Computed values

DFT (r2SCAN) predicts that CaBi₂F₈ in I4/mmm, No. 139 has a magnetization M of 0.00 Bohr magnetons per atom.

DFT (r2SCAN) gives EuGeSbO₆ in P312, No. 149 (remark: the magnetic order is undecided) a magnetization M of 0.67 Bohr magnetons per atom.